First-principles data

Crystal  Space group  System  Functional  Remark  Result
S1 Se2 Sn2 Te1  C2/m  neutral Se interstitial, calculated in a cell of 24 atoms  HSE06  -  calculated gap between filled and empty levels 0.000 eV
Ga7 N2 P5  I4̄m2  substitutional Cd impurity at the Ga site (site 4 of 4), 14.3% Cd-doped  HSE06  -  calculated gap between filled and empty levels 0.000 eV
Bi1 F6 Tl1  R3̄  substitutional Pb impurity at the Bi site, 1-in-4 replacement  DD-RSH-CAM  -  calculated gap between filled and empty levels 2.864 eV; net spin moment of the cell 1 μB; largest spin moment on one atom 0.455 μB
Eu1 H6 Mg2  P4/mmm  -  r2SCAN  -  calculated gap between filled and empty levels 0.000 eV
S1 Sb2 Se1 Te1  -  substitutional Pb impurity at the Sb site (site 4 of 6) in a sheet, 1-in-18 replacement  HSE06  -  calculated gap between filled and empty levels 0.000 eV
Ge13 Si1  R3  neutral Ge-site vacancy (site 5 of 5), calculated in a cell of 42 atoms  r2SCAN  -  calculated gap between filled and empty levels 0.000 eV
As1 Nb1 P1 Ta1  Cc  neutral Ta-site vacancy (site 2 of 2), calculated in a cell of 32 atoms  BEEF-vdW  -  calculated gap between filled and empty levels 0.000 eV
tantalum tetratelluride  C2/c  substitutional Cd impurity at the Ta site, 1-in-6 replacement  HSE06  -  calculated gap between filled and empty levels 0.000 eV
Cl1 F3 K2 Pd1  Amm2  neutral Cl-site vacancy, calculated in a cell of 28 atoms  DD-r2SCANH  -  calculated gap between filled and empty levels 5.275 eV; net spin moment of the cell 1 μB; largest spin moment on one atom 0.756 μB
SrMnF5  C2/c  Br substituting for F (site 1 of 3), 1 in 20  HISS  not the ground state  calculated gap between filled and empty levels 3.896 eV; net spin moment of the cell 16 μB; largest spin moment on one atom 3.456 μB
Cd5 Hg1 S2 Te4  P3m1  substitutional As impurity at the Te site (site 4 of 4), 1-in-12 replacement  PBEsol  -  calculated gap between filled and empty levels 0.000 eV
H1 K3 O1 S4 W1  Pmn2₁  substitutional Ta impurity at the W site, 1-in-4 replacement  CAM-B3LYP  -  calculated gap between filled and empty levels 3.327 eV; net spin moment of the cell 1 μB; largest spin moment on one atom 0.267 μB